{"formula": "CoIrLa", "sg": "Imma", "xc": "HSE06", "density of electronic states g(E) within roughly 0.4 eV on either side of the Fermi level [states/eV per atom]": 0.552}
{"formula": "CrLaN4Zr2", "sg": "P21/m", "case": "O_N (next to 1 Cr), 1 out of 16", "xc": "r2SCAN+rVV10", "density of electronic states g(E) within roughly 0.4 eV on either side of the Fermi level [states/eV per atom]": 0.452}